Calculated properties

a CoFe4Mn2(11-20) slab (R3m) (6.1 Å thick film) was studied in DFT (r2SCAN), where its net spin moment equals 3.03 Bohr magnetons per atom.